compound, space group, theory, calculated band gap [eV]
LiNiSn, P63/mmc, HSE, 0.0